According to transition-state theory on optB88-vdW//r2SCAN+rVV10 (no better than guessing on published processes), the initial uptake of bis(cyclopentadienyl)ruthenium after the inhibitor trimethoxy(propyl)silane (100 Pa; a layer with a one-molecule gap in each cell wherever it stays) on clean TiN(100) vs. a-SiO2 with 4.1 OH/nm² (10 Pa precursor partial pressure) (remark: r2SCAN+rVV10 missed its lab check on sticking probabilities; first steps on ideal surfaces, not a film's selectivity; one patch of a glass that a learned potential made; the limits are for a further step that takes 1 s or no time; the slab has a lower form; this approach missed its lab check on selectivity; uptake on TiN(100) may be too high) has a lower limit of lg(r_TiN(100)/r_SiO2) at 250 °C of 9.6, a lower limit of lg(r_TiN(100)/r_SiO2) at 350 °C of 8.3, an upper limit of lg(R_TiN(100)/R_SiO2) at T = 250 °C of 13.2 and an upper limit of lg(R_TiN(100)/R_SiO2) at T = 350 °C of 11.3.